Calculated properties

| Compound | Symmetry | Theory | E − E(Pnnm ordering) [meV per atom] |
|---|---|---|---|
| WSeTe | Amm2 | rev-vdW-DF2 | 18.62 |